Computed values

compound; symmetry; case; theory; remark; result
ScRhGe; #62; Y(Sc) center, 1-in-8 replacement; vdW-DF3-opt2; doubtful: it includes the strain energy of another functional's geometry; ΔE_sub 0.12 eV
Ti2TaW2Mo4; #12; -; DFT-PBEsol; without LO-TO splitting; highest phonon wavenumber at q = 0 (without LO–TO splitting) 288 cm-1
SrSb2; P21/m; -; r2SCAN+SOC; doubtful: the gap is so narrow that the bands may be crossed or inverted; calculated energy band gap 0.11 eV
Ca2ScPd4Ge3; #115; N(i)^{0} center, periodic cell with 30 atoms; TM; -; near-Fermi-level density of states (DOS, window half-width ≈ 0.4 eV) 0.537 states/eV per atom
Cd2ZnSeTe2; #156; I(Te) center (site 3 of 4), 1-in-16 replacement; AM05; doubtful: it includes the strain energy of another functional's geometry; ΔE_sub 0.62 eV
PdNiSn4; #14; (010)-oriented surface, 7.0 Å thick; DFT-r2SCAN; doubtful: the cells may differ in a second way, such as a distortion that only some of them made, so their differences needn't come from the stated change; surface formation energy 0.63 J m⁻²
YScPt; P-62m; (10-10) surface, 18.3 Å film; PET-OMAD-S (machine-learned potential); -; surface formation energy 1.23 J m⁻²
TaFeCo4; #216; -; DFT-r2SCAN; -; "near-Fermi-level density of states (DOS, window half-width ≈ 0.4 eV) 1.024 states/eV per atom; spin polarisation in the vicinity of the Fermi level -56.81 %; highest spin magnetic moment among all atomic sites 2.992 μB"
SrPd2Al; Pmmn; -; vdW-DF; doubtful: it includes the strain energy of another functional's geometry; formation energy per atom -0.85 eV atom⁻¹
LaYSbTe; #160; V(Te)^{0} center, periodic cell with 28 atoms; DFT-r2SCAN; -; near-Fermi-level density of states (DOS, window half-width ≈ 0.4 eV) 0.463 states/eV per atom
A15 V3Ge; #223; Sb(Ge) center, 1-in-8 replacement; DFT (LDA); doubtful: it includes the strain energy of another functional's geometry; ΔE_sub 0.63 eV
LaScNiP2; #186; (10-10)-oriented surface, 3.5 Å thick; DFT-HSE06; -; calculated energy band gap 0.40 eV
Bi2S2Se; #166; -; TASK; -; electron band mass 0.26 m_0
ordered Hf2Sn0.5Ge0.5; #124; (101)-oriented surface, 6.3 Å thick; DFT-PBEsol; -; near-Fermi-level density of states (DOS, window half-width ≈ 0.2 eV) 0.953 states/eV per atom
Ca2LaYIr2Zn2; #5; -; optB88-vdW; -; near-Fermi-level density of states (DOS, window half-width ≈ 0.4 eV) 0.639 states/eV per atom
LaZrCu; #63; (001)-oriented surface, 7.4 Å thick; DFT-r2SCAN; -; near-Fermi-level density of states (DOS, window half-width ≈ 0.2 eV) 1.369 states/eV per atom